{"formula": "polar o-phase (Pca21) Hf0.5Zr0.5O2 (100) film with 6 layers of metal ions and vacuum on both sides", "case": "polarization along c, alternating Hf and Zr planes, 1 O per 26 Å² cell on each surface replaced by 2 F each", "xc": "one-shot HSE06 on r2SCAN+rVV10 orbitals and geometries", "remark": "not checked against measurements; the k-mesh can miss a band edge", "electron affinity E_vac − E_C (bulk E_C, surface with positive bound polarization charge) [eV]": 3.16, "electron affinity of the P− face measured from the bulk E_C [eV]": 3.36}
{"formula": "m-ZrO2 (001) slab in vacuum (P21/c, 6 cation layers)", "case": "NH3 adsorbed on both faces, 2 per 27 Å² on each", "xc": "one-shot HSE06 on r2SCAN+rVV10 orbitals and geometries", "remark": "not checked against measurements; sensitive to the arrangement of H; the k-mesh can miss a band edge", "EA (bulk band edge, mean of both faces) [eV]": 0.08}